First-principles data

Co2Os (C2/c, monoclinic) by SCAN (remark: doubtful: it includes the strain energy of another functional's geometry) → ΔE_mix vs. P63/mmc Os and P63/mmc Co 217.9 meV atom⁻¹